Calculated properties

| crystal | space group | system | theory | remark | WF [eV] |
|---|---|---|---|---|---|
| ScRh₆Ga₅ | Cmmm | (010) surface plane, 19.2 Å film | DFT-LDA | - | 5.23 |
| Mn₅Ge | Cmmm | (100) surface plane, 5.6 Å film | hybrid DFT (HSE06) | doubtful | 4.11 |
| RhPd | - | film with its surfaces parallel to the (0001) planes, about 9 Å thick ({0001} on the underlying hexagonal axes), with Au for the outermost Pd | PBEsol+SOC | - | 5.27 |
| WMo2Ge4Si2 | Fmm2 | (010) surface, 12.1 Å film | DFT (PBEsol) | - | 4.54 |
| AgCu₂Al | Pmmn | (001) surface plane, 14.0 Å film | hybrid DFT (HSE06) | doubtful | 4.30 |
| Pd₂Au₃Sn₂ | C2/m | (010) surface plane, 8.7 Å film | DFT (r2SCAN) | - | 4.64 |
| CaRhPtGa₂ | P4/nmm | (100) surface plane, 8.5 Å film | DFT (r2SCAN) | - | 4.07 |
| MnCoCdSi | P4mm | (110) surface plane, 7.8 Å film | r2SCAN+rVV10 | - | 4.56 |